Compound  System  Functional  Remark  Result
wurtzite GaN with Be on 12.5% of the cation sites and Hf on 12.5% of the cation sites  stress-free, one quasi-random Ga36Be6Hf6N48 cell, single domain  r2SCAN meta-GGA  not checked against measurements  piezoelectric constant e33 1.66 C/m2; piezoelectric constant e31 -0.53 C/m2; piezoelectric constant e15 -0.19 C/m2; effective e31 of a clamped film -1.20 C/m2
amorphous Al2O3 network  reaction Al-O + CH3OH → Al-OCH3 + H-O of one molecule with one Al-O bond, attack on the Al of an AlO4 unit at one 1.73 Å bond chosen for a low saddle point, leaving O shared by 3 Al at 127° and 134° to that bond  PBE0-D3(BJ) on r2SCAN+rVV10 geometries  the same calculation in r2SCAN+rVV10 missed its lab check on reaction energies; a learned potential made the glass; other bonds change too; the search is unsure in glasses with a metal; the attacked bond doesn't fully break; includes a lasting rearrangement of the glass  ΔEr with respect to the isolated gas molecule and the empty glass host (exothermic if < 0) 0.61 eV
Si-terminated hexagonal MoSi2(10-11) with adsorbed SiBr3Cl  -  detailed balance with unit sticking on r2SCAN+rVV10//rev-vdW-DF2  the same calculation in rev-vdW-DF2 missed its lab check on binding energies  base-10 logarithm of the desorption rate constant in s⁻¹ at 200 °C 11.9; base-10 logarithm of the desorption rate constant in s⁻¹ at 300 °C 12.7; base-10 logarithm of the desorption rate constant in s⁻¹ at 400 °C 13.2
Mo(110) (clean surface)  reaction [C4H9S]* + Mo(CO)6 → [C4H9S]Mo(CO)5* + CO at a full inhibitor layer of butanethiol (bound by BuSH → C4H9S* + ½ H2; 5.9 per nm²), less one molecule per cell,, cell footprint 1.54 nm²  rev-vdW-DF2//r2SCAN+rVV10  not checked against measurements; from a constrained structure, not a true saddle  apparent activation energy relative to the separated reactants 2.23 eV; activation barrier relative to the adsorbed state 2.49 eV
reaction Ru(acac)* → Ru(CH3C(O)CHC(CH2)O)* + H* on Ru(10-11)  acac: acetylacetonate  RPBE//rev-vdW-DF2  this method puts whole depositions too far uphill; close to its periodic image, so may depend on the cell's size  reaction energy relative to isolated adsorbed species, without coadsorbate interactions -0.41 eV
amorphous InGaZnO4 with one O atom replaced by Cl  at an O site originally bonded to In at 2.06 Å, Zn at 2.16 Å, In at 2.21 Å, In at 2.24 Å, Fermi level at the conduction band minimum, against ½Cl2 and ½O2  HSE06 hybrid DFT  a learned potential made the glass; not checked against measurements; one site in one model; the ion has left its site, so it's more like an interstitial near a neutral vacancy; includes a lasting rearrangement of the glass  E_form, charge state -1 2.65 eV
pair of neutral Ti and Co atoms in vacuum  most stable electronic state found within the spin-unrestricted approach  scalar-relativistic r2SCAN  -  net number of unpaired spins at a separation of 1.1 Å 1; net number of unpaired spins at a separation of 1.2 Å 1; net number of unpaired spins at a separation of 1.3 Å 1; net number of unpaired spins at a separation of 1.4 Å 1; net number of unpaired spins at a separation of 1.5 Å 1; net number of unpaired spins at a separation of 1.6 Å 1
perovskite modification of SrSnO3  (001)-oriented film under +1% biaxial strain, Pnma phase, pseudocubic axes with a ≤ b  PBEsol on r2SCAN+rVV10 geometries  not checked against measurements  mean Born effective charge Z*aa of O -2.29 e; mean O BEC along b -2.29 e; average Born effective charge of O along the c axis -2.25 e